[GGA-PBEsol] rock-salt TmTe, 4f electrons not frozen in the core: μ_spin(Tm) = 1.16 μ_B